copper germanide (Cu5Ge) in C2/m / r2SCAN meta-GGA / heat of formation: 0.01 eV/atom
Sc2FeRuCo4C2 in I4/mmm / r2SCAN meta-GGA / heat of formation: -0.23 eV/atom
iridium copper carbide (IrCuC4) in Cmmm / r2SCAN meta-GGA / heat of formation: 2.09 eV/atom
MnFe2Pt2Co in P4/mmm / revTPSS (remark: doubtful: it includes the strain energy of another functional's geometry) / heat of formation: -0.19 eV/atom
La2Pd4Al3Si in P-4m2 / HSE06 hybrid DFT (remark: doubtful: it includes the strain energy of another functional's geometry) / heat of formation: -1.01 eV/atom
Rb2PbF2I4 in I4/mmm / r2SCAN meta-GGA / heat of formation: -1.54 eV/atom
Ca3Sn2O7 in I4/mmm / OFR2 / heat of formation: -2.33 eV/atom
Nb2MoPt intermetallic in P4/mmm / RPA@r²SCAN / heat of formation: -0.33 eV/atom
NbSiC2 in P6_3mc / DFT (PBEsol) / heat of formation: 0.13 eV/atom
SrZn2F6 in C2/m / BEEF-vdW (remark: doubtful: it includes the strain energy of another functional's geometry) / heat of formation: -2.95 eV/atom
sodium aluminum silicide (NaAlSi) in P4/nmm / MACE-MPA-0 (machine-learned potential) / heat of formation: -0.10 eV/atom
scheelite CeVO4 / SOGGA (remark: doubtful: it includes the strain energy of another functional's geometry) / heat of formation: -2.92 eV/atom